First-principles data

According to r²SCAN+rVV10, the band of the bend of OH bonded to Mo (mixed with the Mo-O stretch of O bonded to Al and Mo; one mode per cell) at the reacting site after the step O-MoF5* + H2O → O-MoF4(OH)* + HF (earlier: MoF6 binds at O-H and loses F as HF) on hydroxylated α-Al2O3(0001), with 15.3 bridging OH per nm² (1.4 nm² cell) (remark: the product may have lower forms) has a contribution of the assigned motion to the band of 76 %.
At the CCSD(T)//ωB97X-D3(BJ) level, electron attachment to an isolated ZnH(SH) molecule with dissociation into neutral ZnH and the SH⁻ anion (remark: not checked against measurements) shows a thermochemical onset at 0 K of 1.50 eV.
According to r²SCAN+rVV10, a 3-layer stack of MoSi2N4 in AbBcBbA BcCaCcB CbBaBbC stacking (sites labeled bottom to top, uppercase for anions and lowercase for cations) has a van der Waals gap between the facing atomic planes of layers 1 and 2 from the bottom of 2.994 Å and a van der Waals gap between the facing atomic planes of layers 2 and 3 from the bottom of 2.897 Å.
At the ωB97M(2)//PBE0-D3(BJ) level, the gas-phase reaction Sb(NHtBu)3 → Sb(NHtBu)2 + NHtBu (remark: not checked against measurements) shows a reaction enthalpy for bond cleavage at 298 K of 266.3 kJ/mol.